Calculated properties

compound & space group & method & theoretical DD-RSH-CAM direct–fundamental gap difference E$_{g}$,dir − E$_{g}$ [eV] \\
\hline
NbPO5 & P42/m & DD-RSH-CAM with spin-orbit coupling & 0.15 \\